Calculated properties

At the LDA level, ordered CuZn$_{0.5}$Cd$_{0.5}$GaS$_{3}$ (P1) (remark: doubtful: it includes the strain energy of another functional's geometry) shows a ΔE$_{mix}$ vs. Cm CuCdGaS$_{3}$ and Cm CuZnGaS$_{3}$ of -1.685 meV/atom.